| crystal | space group | functional | crystallographic density D_x [g cm⁻³] | energy relative to competing phases [meV per atom] | energy of cohesion [eV/atom] | total density of states (TDOS) at E_F [per eV per atom] |
|---|---|---|---|---|---|---|
| Ba2Ti5O9 | #123 | r2SCAN+rVV10 | 5.61 | 46 | 6.63 | 0.23 |